Computed values

1. φ-AgIn2 in I4/mcm: N12 mean density of states in a window of roughly ±0.4 eV centred on EF 0.385 states/eV per atom
2. Zr5BSn3 in P63/mcm, neutral Zr-site vacancy (17-fold site), 36 atoms per supercell: r2SCAN-L mean density of states in a window of roughly ±0.4 eV centred on EF 0.646 states/eV per atom
3. Au3Sb2 in P-3m1: PBEsol+D3(BJ) calculated band gap 0.0 eV
4. AlAu5Mg4 in P4/mmm: DFT (PBEsol) (remark: doubtful) mean density of states in a window of roughly ±0.4 eV centred on EF 0.250 states/eV per atom
5. (10-10) Sn5Mg surface in P-62m, 9.8 Å thick layer: rev-vdW-DF2 (remark: doubtful: it includes the strain energy of another functional's geometry) surface energy per unit area 0.5 J m-2
6. Hg2ZnSe3 in P1: r2SCAN+D3(BJ) (remark: doubtful: the cell and its end members may not have kept one structure) energy relative to the composition-weighted average of HgSe and ZnSe in their P3221 forms 23.70 meV atom⁻¹
7. Zn2HgCdSe4 in Pmm2: hybrid DFT (HSE06) calculated widest band gap in the vicinity of the Fermi level 1.313 eV, calculated highest occupied to lowest unoccupied eigenvalue gap 1.313 eV
8. GaCo8 in I4/mmm: DFT (PBEsol) magnetization M 1.3 Bohr magnetons per atom
9. (010) PtMo2Ti3 surface in Cmmm, 13.2 Å thick layer: MACE-MPA-0 (machine-learned potential) surface energy per unit area 1.9 J m-2
10. InAsS3, Ti substitutional on As in a sheet, 1 out of 4: hybrid DFT (HSE06) calculated highest occupied to lowest unoccupied eigenvalue gap 1.695 eV, total spin magnetic moment of the cell 1 μ_B, maximum local spin moment 0.830 μ_B
11. K4MgCdSn2 in P-6m2, Rb substituting for K (next to 4 K, 3 Mg and 4 Sn), 1 in 16: DFT (r2SCAN) calculated highest occupied to lowest unoccupied eigenvalue gap 0.000 eV
12. (101) PtTe surface in P42/mmc, 13.6 Å thick layer: DFT (r2SCAN) mean nearest-neighbour (NN) spacing 2.566 Å, film thickness t from the outermost nuclear positions 11.60 Å, shortest interatomic distance 2.500 Å
13. ZrSrPI in R3m, Ca substitutional on Sr, 1 out of 7: hybrid DFT (HSE06) (remark: doubtful: the average over energy may be far from the value at the Fermi level itself, and can even change the other way) mean density of states in a window of roughly ±0.4 eV centred on EF 0.431 states/eV per atom
14. Sr3CuSn3 in P-1: DFT (r2SCAN) unit-cell parameter a 4.866 Å, length of lattice vector b 6.363 Å, c 15.08 Å
15. Hf3Ta2S3Se7 in P3m1: r2SCAN+D3(BJ) mean density of states in a window of roughly ±0.4 eV centred on EF 0.310 states/eV per atom
16. SnInAgTe4 in I-4, Nb substitutional on Sn, 1 out of 5: DFT (r2SCAN) unit-cell parameter a 6.305 Å, c 12.39 Å, mean dopant-site bond length (CN = 4) 2.671 Å, change in average atomic volume -0.106 %